Task: estimate the r2SCAN+U and HSE06 result for trigonal Ag2FeO8RbV2 [P-3, #147].
Answer: ε(0) 12.0

Q: What does r2SCAN meta-GGA give for monoclinic Mg6SSe5 [C2/m, #12]?
A: The calculated Eg^dir is 2.69 eV.

Task: estimate the r2SCAN meta-GGA result for monoclinic La4N2S3 [C2/c, #15].
Answer: one-dimensional rms displacement of La atoms at 298 K 0.084 Å, one-dimensional rms displacement of N atoms at 298 K 0.090 Å and one-dimensional rms displacement of S atoms at 298 K 0.103 Å

Q: What does r2SCAN meta-GGA give for monoclinic O10Sc2Si3Sr [P21/m, #11]?
A: The Sr a-axis RMS displacement at 298 K is 0.086 Å, the rms displacement of Sr along the b axis at 298 K is 0.083 Å, the rms displacement of Sr along c at 298 K is 0.082 Å, the Sc a-axis RMS displacement at 298 K is 0.069 Å, the rms displacement of Sc along the b axis at 298 K is 0.069 Å and the rms displacement of Sc along c at 298 K is 0.064 Å.